Simulation summary

the study of adsorption in HSE06 (starting from r2SCAN's structures) predicts that a (100)-oriented surface of Al18Zn7Mo9MgGe (space group No. 1) has a HSE06 ΔE_ads(N) of -1.22 eV.